- Ga<sub>4</sub>Ru<sub>5</sub>Hf [P4/mmm]: r2SCAN meta-GGA permittivity at 633 nm (ε1) 6.3, permittivity at 633 nm (ε2) 10
- La3Au4Al7 [C2/m]: r2SCAN meta-GGA permittivity at 633 nm (ε1) -4.3, permittivity at 633 nm (ε2) 21
- ScHfRhCu [F-43m]: r2SCAN meta-GGA permittivity at 633 nm (ε1) -1.0, permittivity at 633 nm (ε2) 8.6
- AlAu<sub>8</sub>Cu<sub>2</sub> [C2/m]: r2SCAN meta-GGA permittivity at 633 nm (ε1) -12, permittivity at 633 nm (ε2) 6.7
- Ag3GaAl2 [Pmmn]: r2SCAN meta-GGA permittivity at 633 nm (ε1) -18, permittivity at 633 nm (ε2) 32
- BiSn<sub>4</sub>La<sub>3</sub> [I4/mcm]: r2SCAN meta-GGA permittivity at 633 nm (ε1) 3.6, permittivity at 633 nm (ε2) 21
- La<sub>6</sub>CP<sub>2</sub>Se<sub>3</sub> [C2/m]: r2SCAN+rVV10 permittivity at 633 nm (ε1) 6.0, permittivity at 633 nm (ε2) 2.3
- CaNiCuP2 [I-4m2]: r2SCAN meta-GGA permittivity at 633 nm (ε1) -1.1, permittivity at 633 nm (ε2) 11
- Au<sub>2</sub>Ni<sub>4</sub>Ge<sub>7</sub> [C2/m]: r2SCAN meta-GGA permittivity at 633 nm (ε1) -2.8, permittivity at 633 nm (ε2) 28
- Pd2GaTe3 [P-3m1]: r2SCAN+rVV10 permittivity at 633 nm (ε1) -14, permittivity at 633 nm (ε2) 27
- MoNb<sub>6</sub>Ta<sub>2</sub> [P-1]: r2SCAN meta-GGA permittivity at 633 nm (ε1) -2.5, permittivity at 633 nm (ε2) 20
- Al<sub>4</sub>IrNiY<sub>2</sub> [Amm2]: r2SCAN meta-GGA permittivity at 633 nm (ε1) -1.6, permittivity at 633 nm (ε2) 19
- Nb<sub>3</sub>Ta<sub>2</sub> [C2/m]: r2SCAN meta-GGA permittivity at 633 nm (ε1) -2.7, permittivity at 633 nm (ε2) 12
- Ta<sub>3</sub>TiC<sub>2</sub>As<sub>2</sub> [P3m1]: r2SCAN meta-GGA permittivity at 633 nm (ε1) 0.67, permittivity at 633 nm (ε2) 23
- Al<sub>3</sub>Cu<sub>2</sub>NiTi<sub>2</sub>Sc [Amm2]: r2SCAN meta-GGA permittivity at 633 nm (ε1) -2.0, permittivity at 633 nm (ε2) 21
- NiPt3 [Imm2]: r2SCAN meta-GGA permittivity at 633 nm (ε1) -16, permittivity at 633 nm (ε2) 22
- Pd<sub>3</sub>MgCa<sub>4</sub> [I4/mcm]: r2SCAN meta-GGA permittivity at 633 nm (ε1) -8.0, permittivity at 633 nm (ε2) 9.3
- Ni6Cu5As [Immm]: r2SCAN meta-GGA permittivity at 633 nm (ε1) -8.4, permittivity at 633 nm (ε2) 18
- Mg2Pd3In2 [R-3m]: r2SCAN meta-GGA permittivity at 633 nm (ε1) -13, permittivity at 633 nm (ε2) 9.9
- Ba2Au7In [P-4m2]: r2SCAN meta-GGA permittivity at 633 nm (ε1) -8.1, permittivity at 633 nm (ε2) 11
- ZnAg<sub>5</sub>Mg<sub>4</sub> [P4/mmm]: r2SCAN meta-GGA permittivity at 633 nm (ε1) -7.7, permittivity at 633 nm (ε2) 17
- In<sub>7</sub>Ni<sub>4</sub>Ca<sub>3</sub> [C2/m]: r2SCAN meta-GGA permittivity at 633 nm (ε1) -8.7, permittivity at 633 nm (ε2) 18
- PdAg2Au8 [C2/m]: r2SCAN meta-GGA permittivity at 633 nm (ε1) -9.0, permittivity at 633 nm (ε2) 8.9
- Mo<sub>2</sub>ScYC<sub>3</sub> [Cm]: r2SCAN meta-GGA permittivity at 633 nm (ε1) 5.8, permittivity at 633 nm (ε2) 15